Simulation summary

ordered W0.5Mo0.5Se0.25S1.75 (Cm, monoclinic) was studied in GFN1-xTB (tight binding), where its conduction-band effective mass equals 0.85 m0.
Within WC, Ga2AlN3 (P3m1) is found to have a conduction-band effective mass of 0.19 m0.
B2PN (P-4m2, tetragonal) (biaxially strained by -2.4% in the (001) plane, cell otherwise fixed) was studied in GFN1-xTB (tight binding) (remark: doubtful), where its conduction-band effective mass equals 0.60 m0.
barium calcium tungstate (Ba2CaWO6) (I4/m, tetragonal) ((110)-plane biaxial strain: -1.5%) was studied in LDA (remark: doubtful), where its conduction-band effective mass equals 0.78 m0.
the lanthanum niobium oxide La3NbO7 (Cmcm, orthorhombic) was studied in LDA (VWN) (remark: doubtful), where its conduction-band effective mass equals 1.46 m0.
the barium tin titanium oxide Ba2SnTiO6 (Amm2, orthorhombic) was studied in r2SCAN, where its conduction-band effective mass equals 0.45 m0.
Within PBEsol, cubic LaAlO3 (Pm-3m) is found to have a conduction-band effective mass of 0.54 m0.
Within PBE, Hf2TiSiO8 (I-4m2) is found to have a conduction-band effective mass of 1.70 m0.